Simulation summary

## magnesium telluride (MgTe) (F-43m)
GGA-PBE results
reciprocal of the direction-averaged inverse hole effective mass: 0.419 m0